[r2SCAN+rVV10] Cr₃Al₇Te₁₄ (space group P3): D_calc = 4.91 g/cm^3, ΔE vs. competing phases = 25 meV atom⁻¹, cohesive energy = 3.50 eV/atom, N(EF) = 0.22 per eV per atom
[r2SCAN meta-GGA] Mg₂₃Y₆ (space group Fm3̄m): D_calc = 2.52 g/cm^3, ΔE vs. competing phases = 13 meV atom⁻¹, cohesive energy = 2.28 eV/atom, N(EF) = 0.59 per eV per atom
[r2SCAN meta-GGA] Ni₃Sm₃Sb₄ (space group I4̄3d): D_calc = 8.44 g/cm^3, ΔE vs. competing phases = 35 meV atom⁻¹, N(EF) = 0.61 per eV per atom
[DFT (PBEsol)] Ga₂Ge₂O₇ (space group C2/m): D_calc = 5.27 g/cm^3, ΔE vs. competing phases = 85 meV atom⁻¹
[r2SCAN meta-GGA] ZrGe (space group Cmcm): D_calc = 7.25 g/cm^3, ΔE vs. competing phases = 12 meV atom⁻¹, cohesive energy = 5.65 eV/atom, N(EF) = 0.29 per eV per atom
[r2SCAN+rVV10] Sc3Sn4N2 (space group P-3m1), no spin: D_calc = 6.17 g/cm^3, cohesive energy = 5.11 eV/atom, N(EF) = 0.519 per eV per atom
[DFT (PBEsol)] HfRe (space group Fd-3m): D_calc = 18.06 g/cm^3, ΔE vs. competing phases = 184 meV atom⁻¹, N(EF) = 0.74 per eV per atom
[r2SCAN meta-GGA] Al₁₂Mn (space group Im3̄): D_calc = 3.03 g/cm^3, ΔE vs. competing phases = 3 meV atom⁻¹, cohesive energy = 3.63 eV/atom, N(EF) = 0.29 per eV per atom
[r2SCAN meta-GGA] Hf₇Sc₆SrN₁₄ (space group R3̄): D_calc = 9.01 g/cm^3, ΔE vs. competing phases = 48 meV atom⁻¹, cohesive energy = 6.90 eV/atom, N(EF) = 0.21 per eV per atom
[r2SCAN meta-GGA] Cu₂Li₂SiTe₃Se (space group Cm): D_calc = 4.99 g/cm^3, ΔE vs. competing phases = 169 meV atom⁻¹, cohesive energy = 3.17 eV/atom
[r2SCAN+rVV10] Al₅AgS₈ (space group Pmma): D_calc = 3.23 g/cm^3, ΔE vs. competing phases = -6 meV atom⁻¹, cohesive energy = 4.48 eV/atom; vs experiment: Ag0.5Al2.5S4 (alloy, spinel, Fd-3m): density 3.26 g/cm³ (X-ray density)
[r2SCAN meta-GGA] rhombohedral NbKO₃: D_calc = 4.59 g/cm^3, ΔE vs. competing phases = -65 meV atom⁻¹, cohesive energy = 5.94 eV/atom; vs experiment: NbKO3 (perovskite type): density 4.62 g/cm³ (X-ray cell volume)